Computed values

ωB97M-V//ωB97X-D3(BJ) predicts that gaseous IrCp(N2) (name: (cyclopentadienyl)(dinitrogen)iridium) has a Ir 5d share of the orbital emptied by vertical ionization of 35 %, a C 2p share of the orbital emptied by vertical ionization of 31 %, a Ir 6s share of the orbital emptied by vertical ionization of 24 %, a N 2p share of the orbital emptied by vertical ionization of 5 %, a share of the orbital emptied by vertical ionization that lies outside the free atoms' occupied shells of 5 % and a root-mean-square radius of the orbital emptied by vertical ionization of 1.9 Å.

ωB97M-V//ωB97X-D3(BJ) gives gaseous IrCp(PH3) (name: (cyclopentadienyl)(phosphine)iridium) a Ir 5d share of the orbital emptied by vertical ionization of 36 %, a C 2p share of the orbital emptied by vertical ionization of 30 %, a Ir 6s share of the orbital emptied by vertical ionization of 22 %, a share of the orbital emptied by vertical ionization that lies outside the free atoms' occupied shells of 5 % and a root-mean-square radius of the orbital emptied by vertical ionization of 1.9 Å.

ωB97M-V//ωB97X-D3(BJ) predicts that gaseous Ir(acac)(cod) (name: (acetylacetonato)(1,5-cyclooctadiene)iridium) has a Ir 5d share of the orbital emptied by vertical ionization of 82 %, a Ir 6s share of the orbital emptied by vertical ionization of 8 % and a root-mean-square radius of the orbital emptied by vertical ionization of 1.3 Å.

ωB97M-V//ωB97X-D3(BJ) predicts that gaseous IrI2 (name: iridium diiodide) has a Ir 5d share of the orbital emptied by vertical ionization of 58 %, a Ir 6s share of the orbital emptied by vertical ionization of 35 %, a I 5p share of the orbital emptied by vertical ionization of 7 % and a root-mean-square radius of the orbital emptied by vertical ionization of 1.4 Å.

ωB97M-V//ωB97X-D3(BJ) gives gaseous Ir(hfac)(cod) (name: (1,5-cyclooctadiene)(hexafluoroacetylacetonato)iridium) a Ir 5d share of the orbital emptied by vertical ionization of 83 %, a Ir 6s share of the orbital emptied by vertical ionization of 8 % and a root-mean-square radius of the orbital emptied by vertical ionization of 1.3 Å.

ωB97M-V//ωB97X-D3(BJ) gives gaseous IrH(CO)3 (name: tricarbonylhydridoiridium) a Ir 5d share of the orbital emptied by vertical ionization of 79 %, a Ir 6s share of the orbital emptied by vertical ionization of 19 % and a root-mean-square radius of the orbital emptied by vertical ionization of 1.2 Å.

ωB97M-V//ωB97X-D3(BJ) gives gaseous IrMe(CO) (name: carbonyl(methyl)iridium) a Ir 5d share of the orbital emptied by vertical ionization of 72 %, a Ir 6s share of the orbital emptied by vertical ionization of 24 % and a root-mean-square radius of the orbital emptied by vertical ionization of 1.3 Å.

ωB97M-V//ωB97X-D3(BJ) predicts that gaseous Ir(allyl)(CO) (name: (allyl)(carbonyl)iridium) has a Ir 5d share of the orbital emptied by vertical ionization of 82 %, a Ir 6s share of the orbital emptied by vertical ionization of 13 % and a root-mean-square radius of the orbital emptied by vertical ionization of 1.3 Å.